[HSE06] B7N4P3 (I-4m2): E_f = -0.52 eV per atom
[r2SCAN] Li2Ti7Nb6O30 (P3), -3% uniaxial strain along [1-100] (remark: doubtful): effective mass of electrons = 2.81 m0